gaseous ZrCp(NH2)3⁺, doublet, cation of: triamido(cyclopentadienyl)zirconium
functional: ωB97X-D3(BJ)
N-Zr-N bond angle (min.): 104 deg
max. bond angle N-Zr-N: 114 deg